Substitutional Na on the Sr site in CuFSeSr in P4/nmm (25% Na) was studied in MS-PBEl (remark: doubtful), where its total spin magnetic moment of the cell equals 0.319 Bohr magnetons and its largest local spin magnetic moment μ_spin equals 0.040 Bohr magnetons.